Computed values

monoclinic NiPt₂Ru₃(0 1 0) surface (Cm) (8.1 Å thick film) was studied in SevenNet-l3i5 (machine-learned potential), where its surface energy equals 2.17 J/m2.